Computed values

Compound & Space group & Case & Theory & Remark & net magnetic moment μ [μB/atom] \\
\hline
CoCu2Ag & P2/m, #10 & - & PBEsol & - & 0.38 \\
Bi2RuFeO6 & R3, #146 & - & r2SCAN & - & 0.49 \\
ErTiC4 & Pmmm & - & PBEsol & - & 0.40 \\
BaMnSb2 & I4/mmm, #139 & uniaxial strain ε = -0.75% along [001] & PBEsol & - & 0.00 \\
VSeTe & - & freestanding sheet, uniaxial ε = +2% along the shortest lattice translation & PBEsol & - & 0.33 \\
D03 Fe3Ga & - & keeping the Fe3Al lattice & MS2 & - & 1.75 \\
Fe3Co5 & Pmm2, #25 & +0.8% biaxial strain parallel to (010) & PBEsol & doubtful & 0.89 \\
Cd3MnTe4 & Pmm2, #25 & +3% biaxial strain parallel to (001) & B3LYP & - & 0.00 \\